DFT results

We ran DFT-PBEsol on Ru3LaSiSb(11-20) surface (P-6m2, #187) (8.6 Å film) and found that its work function Φ is 4.04 eV.